Computed values

## Ti2Ni2InSb (space group I-42d)
HSEsol results
calculated band gap: 0.60 eV

## Fe-Pt-Ni compound FePt2Ni2 (space group R3m), (11-20) facet, 6.6 Å thick
optB88-vdW results
work function: 4.54 eV